Simulation summary

Cu2O(111) slab with 4.8 HCl per nm² adsorbed on its originally bare surface, A = 1.24 nm² per surface cell by r2SCAN+rVV10 (remark: a rebuilt layer, which a real surface needn't reach) -> shift of the vacuum level from the unmodified surface (against the potential deep in the slab) 0.85 eV
initially bare InP(110), after adsorbing 10.9 Br per nm², 1.47 nm² cell by rev-vdW-DF2//r2SCAN+rVV10 (remark: a rebuilt layer, which a real surface needn't reach; r2SCAN+rVV10 missed its lab check on level shifts) -> shift of the vacuum level from the unmodified surface (against the potential deep in the slab) 1.24 eV
rearranged OH-bearing amorphous Al2O3 surface at an adsorbed HF coverage of 3.6 nm⁻², A = 1.11 nm² per surface cell by HSE06//r2SCAN+rVV10 (remark: a rebuilt layer, which a real surface needn't reach; one patch of a glass that a learned potential made) -> shift of the vacuum level from the unmodified surface (against the potential deep in the slab) 0.88 eV
Ge(100)-(2×1):H (one H on each dimer atom) after adsorbing 1.6 HF per nm², A = 1.28 nm² per surface cell by HSE06//r2SCAN+rVV10 (remark: a rebuilt layer, which a real surface needn't reach; r2SCAN+rVV10 missed its lab check on level shifts) -> shift of the vacuum level from the unmodified surface (against the potential deep in the slab) 0.38 eV
initially clean α-MoO3(010) surface after adsorption of 0.8 HCl molecules per nm², A = 1.29 nm² per surface cell by HSE06//r2SCAN+rVV10 (remark: the slab may be too thin) -> shift of the vacuum level from the unmodified surface (against the potential deep in the slab) 0.03 eV
hydroxylated rutile SnO2(110), with 4.7 terminal OH and 4.7 bridging OH per nm², after replacing 0.8 OH per nm² by Br, 1.29 nm² cell by r2SCAN+rVV10 (remark: sensitive to the slab's thickness) -> shift of the vacuum level from the unmodified surface (against the potential deep in the slab) 0.18 eV
initially bare Si(100), with buckled dimers (p(2×2)), after adsorbing 6.8 N per nm², 1.18 nm² cell by RPBE//r2SCAN+rVV10 (remark: a rebuilt layer, which a real surface needn't reach; r2SCAN+rVV10 missed its lab check on level shifts) -> shift of the vacuum level from the unmodified surface (against the potential deep in the slab) 0.19 eV
β-Si3N4(10-10) with surface densities of 4.5 nm⁻² NH2 and 4.5 nm⁻² NH, following replacement of 1.5 nm⁻² NH2 with Br, A = 1.32 nm² per surface cell by RPBE//r2SCAN+rVV10 -> shift of the vacuum level from the unmodified surface (against the potential deep in the slab) 0.66 eV
H-terminated 4H-SiC(0001) (one H per top Si) with 12.2 H per nm² replaced by I, A = 0.98 nm² per surface cell by HSE06//r2SCAN+rVV10 (remark: a rebuilt layer, which a real surface needn't reach; on the hexagonally stacked one of this polytype's two terraces; r2SCAN+rVV10 missed its lab check on level shifts) -> shift of the vacuum level from the unmodified surface (against the potential deep in the slab) 0.95 eV
TiO2-ended tetragonal SrTiO3(001) after HF adsorption at 9.9 per nm² on the bare surface, A = 1.21 nm² per surface cell by HSE06//r2SCAN+rVV10 (remark: a rebuilt layer, which a real surface needn't reach) -> shift of the vacuum level from the unmodified surface (against the potential deep in the slab) 1.03 eV
initially bare anatase TiO2(001) after replacing 0.8 O per nm² with S, A = 1.28 nm² per surface cell by r2SCAN+rVV10 (remark: the starting surface has a lower form) -> shift of the vacuum level from the unmodified surface (against the potential deep in the slab) 0.34 eV
amorphous Si2N2O with 1.7 NH2, 3.4 OH and 3.4 NH per nm², after replacing 3.4 OH per nm² by Br, A = 1.18 nm² per surface cell by rev-vdW-DF2//r2SCAN+rVV10 (remark: one patch of a glass that a learned potential made; the starting surface has a lower form) -> shift of the vacuum level from the unmodified surface (against the potential deep in the slab) 0.22 eV